When antipolar orthorhombic (Pbca) Hf0.5Zr0.5O2 with Sb on 6.25% of the cation sites and compensating vacancies on 1.56% of the O sites (stress-free, one quasi-random Hf15Zr15Sb2O63 cell) is calculated with r2SCAN+rVV10, the mean Sb charge state from Bader partitioning, positive for electron loss is 2.03 e, the mean Hf charge state from Bader partitioning, positive for electron loss is 2.73 e, the mean Zr charge state from Bader partitioning, positive for electron loss is 2.69 e and the mean O charge state from Bader partitioning, positive for electron loss is -1.35 e.
We ran r2SCAN+rVV10 on antimony-doped HfO$_2$, monoclinic P21/c polymorph, 18.8% cation-site substitution, 4.69% of O sites vacant as compensation (σ = 0, single SQS configuration, Hf$_{26}$Sb$_6$O$_{61}$) and found that its mean Sb charge state from Bader partitioning, positive for electron loss is 1.98 e, its mean Hf charge state from Bader partitioning, positive for electron loss is 2.72 e and its mean O charge state from Bader partitioning, positive for electron loss is -1.36 e.
When non-polar orthorhombic (Pbcn) Hf0.5Zr0.5O2 with Sb on 12.5% of the cation sites and compensating vacancies on 3.12% of the O sites (stress-free, one quasi-random Hf14Zr14Sb4O62 cell) is calculated with r2SCAN+rVV10, the mean Sb charge state from Bader partitioning, positive for electron loss is 2.03 e, the mean Hf charge state from Bader partitioning, positive for electron loss is 2.73 e, the mean Zr charge state from Bader partitioning, positive for electron loss is 2.69 e and the mean O charge state from Bader partitioning, positive for electron loss is -1.35 e.